First-principles data

aqueous conversion of [Zr(O2)(OH)2(H2O)2] (roughly trigonal prismatic, singlet, ligand bound by 2 O) to [Zr(HO2)(OH)3(H2O)] (octahedral, singlet, ligand bound by 1 O and 1 OH, protonated at coordinated O), balanced by liquid water; ligand, in any protonation state: peroxide by r2SCAN-D4/SMD//B3LYP-D4 with no outer waters (remark: not checked against measurements) -> ΔG°(25 °C) 12.2 kJ mol⁻¹
aqueous conversion of [Ti(OH)3(H2O)3]⁺ (distorted octahedral, singlet) to [Ti(OH)3(H2O)2]⁺ (trigonal bipyramidal, singlet), balanced with H2O(l) by LC-ωPBE-D3(BJ)/SMD//B3LYP-D4 with no outer waters (remark: not checked against measurements) -> ΔG°(25 °C) 12.4 kJ mol⁻¹
the aqueous conversion of [WO2F(OH)2(H2O)]⁻ (distorted octahedral, singlet) to [WO2F(OH)2]⁻ (square pyramidal, singlet), balanced by liquid water by LC-ωPBE-D3(BJ)/SMD//B3LYP-D4 with no outer waters (remark: not checked against measurements) -> ΔG°(25 °C) -6.7 kJ mol⁻¹
aqueous conversion of [Ce(HSO4)(H2O)7]²⁺ (square antiprismatic, doublet, ligand bound by 1 sulfuryl O, protonated at sulfuryl O) to [Ce(HSO4)(H2O)8]²⁺ (capped square antiprismatic, doublet, ligand bound by 1 sulfuryl O, protonated at sulfuryl O), balanced by liquid water; ligand, in any protonation state: sulfate by ωB97M-V/SMD//B3LYP-D4 with 12 explicit outer waters and a learned potential's vibrations (remark: not checked against measurements; unsure by about 10 kJ/mol) -> ΔG°(25 °C) 0.0 kJ mol⁻¹
aqueous conversion of [Zr(CH4N2O)(OH)4(H2O)] (distorted octahedral, singlet, ligand bound by 1 carbonyl O) to [Zr(CH4N2O)(OH)4] (trigonal bipyramidal, singlet, ligand bound by 1 carbonyl O), balanced by liquid water; ligand, in any protonation state: urea by r2SCAN-D4/SMD//B3LYP-D4 with no outer waters (remark: not checked against measurements) -> ΔG°(25 °C) 10.9 kJ mol⁻¹
aqueous conversion of [Bi(C6H4O2)(H2O)3]⁺ (roughly square pyramidal, singlet, ligand bound by 2 phenolic O) to [Bi(C6H4O2)(H2O)5]⁺ (pentagonal bipyramidal, singlet, ligand bound by 2 phenolic O), balanced by liquid water; ligand, in any protonation state: catecholate by PBE0-D3(BJ)/SMD//B3LYP-D4 with no outer waters (remark: not checked against measurements) -> ΔG°(25 °C) 8.3 kJ mol⁻¹
aqueous conversion of [Bi(C2H8N2)(H2O)5]³⁺ (distorted pentagonal bipyramidal, singlet, ligand bound by 2 amine N) to [Bi(C2H9N2)(OH)(H2O)4]³⁺ (pentagonal pyramidal, singlet, ligand bound by 1 amine N, protonated at amine N), balanced by liquid water; ligand, in any protonation state: ethylenediamine by LC-ωPBE-D3(BJ)/SMD//B3LYP-D4 with no outer waters (remark: not checked against measurements) -> ΔG°(25 °C) 7.1 kJ mol⁻¹
aqueous conversion of [TiO(NO3)(OH)(H2O)3] (distorted octahedral, singlet, ligand bound by 1 O) to [TiO(NO3)(OH)(H2O)2] (octahedral, singlet, ligand bound by 2 O), balanced by liquid water; ligand, in any protonation state: nitrate by ωB97M-V/SMD//B3LYP-D4 with no outer waters (remark: not checked against measurements) -> ΔG°(25 °C) -3.4 kJ mol⁻¹
aqueous conversion of [Sr(C2O4)(H2O)6] (square antiprismatic, singlet, ligand bound by 2 carboxyl O) to [Sr(C2O4)(H2O)7] (square antiprismatic, singlet, ligand bound by 1 carboxyl O), balanced by liquid water; ligand, in any protonation state: oxalate by ωB97M-V/SMD//B3LYP-D4 with no outer waters (remark: not checked against measurements) -> ΔG°(25 °C) 16.0 kJ mol⁻¹
the aqueous conversion of C6H6O7²⁻ (singlet, closed by a hydrogen bond from an acidic OH to another of its oxygens, protonated at alcohol O and carboxyl O) to C6H6O7²⁻ (singlet, protonated at alcohol O and carboxyl O), ligand, in any protonation state: citrate by r2SCAN-D4/SMD//B3LYP-D4 with no outer waters (remark: not checked against measurements) -> ΔG°(25 °C) 30.4 kJ mol⁻¹
the aqueous conversion of [ZrCl2(H2O)6]²⁺ (dodecahedral, singlet) to [ZrCl2(H2O)5]²⁺ (pentagonal bipyramidal, singlet), balanced by liquid water by ωB97M-V/SMD//B3LYP-D4 with no outer waters (remark: not checked against measurements) -> ΔG°(25 °C) 4.7 kJ mol⁻¹
aqueous conversion of [Co(C4H4O5)(H2O)3] (octahedral, quartet, ligand bound by 1 alcohol OH and 2 carboxyl O, protonated at coordinated alcohol O) to [Co(C4H4O5)(H2O)5] (octahedral, quartet, ligand bound by 1 carboxyl O, protonated at alcohol O), balanced by liquid water; ligand, in any protonation state: L-malate by PBE0-D3(BJ)/SMD//B3LYP-D4 with no outer waters (remark: not checked against measurements) -> ΔG°(25 °C) 10.1 kJ mol⁻¹
aqueous conversion of [MoCl2(OH)3(H2O)]⁻ (distorted octahedral, triplet) to [MoOCl2(OH)(H2O)]⁻ (trigonal bipyramidal, singlet), balanced with H2O(l) by r2SCAN-D4/SMD//B3LYP-D4 with no outer waters (remark: not checked against measurements) -> ΔG°(25 °C) 49.6 kJ mol⁻¹
reaction [CdF2(H2O)4] (distorted octahedral, S = 0) → [CdF2(H2O)3] (trigonal bipyramidal, S = 0) in water, balanced with H2O(l) by LC-ωPBE-D3(BJ)/SMD//B3LYP-D4 with no outer waters (remark: not checked against measurements) -> ΔG°(25 °C) -7.9 kJ mol⁻¹
aqueous conversion of [Fe(CN)5(H2O)]³⁻ (octahedral, singlet, ligand bound by 5 C) to [Fe(CN)5]³⁻ (square pyramidal, singlet, ligand bound by 5 C), balanced by liquid water; ligand, in any protonation state: cyanide by LC-ωPBE-D3(BJ)/SMD//B3LYP-D4 with no outer waters (remark: not checked against measurements; a species may have a lower form) -> ΔG°(25 °C) 21.7 kJ mol⁻¹
the aqueous conversion of [Ta(C2H4O2)(OH)3(H2O)] (distorted octahedral, singlet, ligand bound by 2 alcohol O) to [Ta(C2H5O2)(OH)4] (octahedral, singlet, ligand bound by 1 alcohol O and 1 alcohol OH, protonated at coordinated alcohol O), balanced by liquid water; ligand, in any protonation state: ethylene glycol by PBE0-D3(BJ)/SMD//B3LYP-D4 with no outer waters (remark: not checked against measurements) -> ΔG°(25 °C) 9.4 kJ mol⁻¹
aqueous conversion of [Ti(C3H2O4)(OH)3(H2O)]⁻ (distorted octahedral, singlet, ligand bound by 2 carboxyl O) to [TiO(C3H2O4)(OH)(H2O)]⁻ (square pyramidal, singlet, ligand bound by 2 carboxyl O), balanced by liquid water; ligand, in any protonation state: malonate by LC-ωPBE-D3(BJ)/SMD//B3LYP-D4 with no outer waters (remark: not checked against measurements) -> ΔG°(25 °C) -5.5 kJ mol⁻¹
aqueous conversion of [FeCl5(H2O)]²⁻ (octahedral, sextet) to [FeCl5]²⁻ (trigonal bipyramidal, sextet), balanced with H2O(l) by r2SCAN-D4/SMD//B3LYP-D4 with no outer waters (remark: not checked against measurements) -> ΔG°(25 °C) -15.6 kJ mol⁻¹
the aqueous conversion of [SnF2(H2O)4]²⁺ (octahedral, singlet) to [SnF2(H2O)5]²⁺ (pentagonal bipyramidal, singlet), balanced by liquid water by LC-ωPBE-D3(BJ)/SMD//B3LYP-D4 with no outer waters (remark: not checked against measurements) -> ΔG°(25 °C) 19.2 kJ mol⁻¹
aqueous conversion of [Cr(C2H4O7P2)(H2O)4]⁻ (octahedral, quartet, ligand bound by 2 phosphoryl O, protonated at alcohol O) to [Cr(C2H5O7P2)(OH)(H2O)3]⁻ (octahedral, quartet, ligand bound by 2 phosphoryl O, protonated at alcohol O and phosphoryl O), balanced by liquid water; ligand, in any protonation state: 1-hydroxyethane-1,1-diphosphonate by ωB97M-V/SMD//B3LYP-D4 with no outer waters (remark: not checked against measurements) -> ΔG°(25 °C) -4.9 kJ mol⁻¹
the aqueous conversion of [Cu(H2NSO3)(H2O)5]⁺ (octahedral, doublet, ligand bound by 1 amide N) to [Cu(H2NSO3)(H2O)4]⁺ (square pyramidal, doublet, ligand bound by 1 amide N), balanced by liquid water; ligand, in any protonation state: sulfamate by ωB97M-V/SMD//B3LYP-D4 with no outer waters (remark: not checked against measurements) -> ΔG°(25 °C) 5.5 kJ mol⁻¹
aqueous conversion of [TiF3(OH)2]⁻ (trigonal bipyramidal, singlet) to [TiOF3(H2O)]⁻ (square pyramidal, singlet), balanced with H2O(l) by PBE0-D3(BJ)/SMD//B3LYP-D4 with no outer waters (remark: not checked against measurements) -> ΔG°(25 °C) 3.5 kJ mol⁻¹
aqueous conversion of [CrO2F2] (tetrahedral, singlet) to [CrO2F2(H2O)] (square pyramidal, singlet), balanced with H2O(l) by PBE0-D3(BJ)/SMD//B3LYP-D4 with no outer waters (remark: not checked against measurements) -> ΔG°(25 °C) 18.4 kJ mol⁻¹
the aqueous conversion of [Zn(C3H2O4)2(H2O)]²⁻ (trigonal bipyramidal, singlet, ligand bound by 4 carboxyl O) to [Zn(C3H2O4)2(H2O)2]²⁻ (trigonal bipyramidal, singlet, ligand bound by 3 carboxyl O), balanced by liquid water; ligand, in any protonation state: malonate by ωB97M-V/SMD//B3LYP-D4 with no outer waters (remark: not checked against measurements) -> ΔG°(25 °C) 19.4 kJ mol⁻¹
the aqueous conversion of [Cu(SO4)(H2O)5] (octahedral, doublet, ligand bound by 1 sulfuryl O) to [Cu(SO4)(H2O)4] (square pyramidal, doublet, ligand bound by 1 sulfuryl O), balanced by liquid water; ligand, in any protonation state: sulfate by LC-ωPBE-D3(BJ)/SMD//B3LYP-D4 with no outer waters (remark: not checked against measurements) -> ΔG°(25 °C) -9.0 kJ mol⁻¹
aqueous conversion of [CoCl2(OH)(H2O)2]⁻ (trigonal bipyramidal, quartet) to [CoCl2(OH)(H2O)]⁻ (tetrahedral, quartet), balanced with H2O(l) by ωB97M-V/SMD//B3LYP-D4 with 12 explicit outer waters and a learned potential's vibrations (remark: not checked against measurements; unsure by about 10 kJ/mol) -> ΔG°(25 °C) 3.0 kJ mol⁻¹
aqueous conversion of [Ta(O2)(OH)4(H2O)]⁻ (distorted pentagonal bipyramidal, singlet, ligand bound by 2 O) to [Ta(O2)(OH)4]⁻ (trigonal prismatic, singlet, ligand bound by 2 O), balanced by liquid water; ligand, in any protonation state: peroxide by LC-ωPBE-D3(BJ)/SMD//B3LYP-D4 with no outer waters (remark: not checked against measurements) -> ΔG°(25 °C) -6.0 kJ mol⁻¹
aqueous conversion of [Zn(C3H5O3)(H2O)5]⁺ (octahedral, singlet, ligand bound by 1 carboxyl O, protonated at alcohol O) to [Zn(C3H5O3)(H2O)4]⁺ (octahedral, singlet, ligand bound by 1 alcohol OH and 1 carboxyl O, protonated at coordinated alcohol O), balanced by liquid water; ligand, in any protonation state: L-lactate by r2SCAN-D4/SMD//B3LYP-D4 with no outer waters (remark: not checked against measurements) -> ΔG°(25 °C) -3.7 kJ mol⁻¹
aqueous conversion of [Ce(C2O4)(OH)(H2O)4] (distorted capped trigonal prismatic, doublet, ligand bound by 2 carboxyl O) to [Ce(C2O4)(OH)(H2O)5] (dodecahedral, doublet, ligand bound by 2 carboxyl O), balanced by liquid water; ligand, in any protonation state: oxalate by r2SCAN-D4/SMD//B3LYP-D4 with no outer waters (remark: not checked against measurements; a structure keeps a stray imaginary mode; Ce's f orbital was held fixed, which can move it by several kJ/mol) -> ΔG°(25 °C) 5.5 kJ mol⁻¹
the aqueous conversion of [Zr(C6H5O7)(OH)(H2O)4] (square antiprismatic, singlet, ligand bound by 1 alcohol O and 2 carboxyl O, protonated at carboxyl O) to [Zr(C6H6O7)(OH)2(H2O)] (octahedral, singlet, ligand bound by 1 alcohol OH and 2 carboxyl O, protonated at carboxyl O and coordinated alcohol O), balanced by liquid water; ligand, in any protonation state: citrate by PBE0-D3(BJ)/SMD//B3LYP-D4 with no outer waters (remark: not checked against measurements) -> ΔG°(25 °C) -17.0 kJ mol⁻¹
aqueous conversion of [Cu(HO2)3(H2O)]⁻ (square planar, doublet, ligand bound by 3 O, protonated at O ×3) to [Cu(HO2)3]⁻ (T-shaped, doublet, ligand bound by 3 O, protonated at O ×3), balanced by liquid water; ligand, in any protonation state: peroxide by r2SCAN-D4/SMD//B3LYP-D4 with no outer waters (remark: not checked against measurements) -> ΔG°(25 °C) 11.6 kJ mol⁻¹
aqueous conversion of [CoF4(H2O)2]⁻ (octahedral, singlet) to [CoF4(H2O)2]⁻ (octahedral, quintet) by LC-ωPBE-D3(BJ)/SMD//B3LYP-D4 with no outer waters (remark: not checked against measurements) -> ΔG°(25 °C) -22.7 kJ mol⁻¹